First-principles data

Within r2SCAN, trigonal AgLaO8SSe (P3m1, No. 156) (remark: doubtful: the cell and its end members may not have kept one structure) is found to have an excess enthalpy over a mechanical mixture of P-3m1 LaAgS2O8 and P-3m1 LaAgSe2O8 of 7.810 meV atom⁻¹.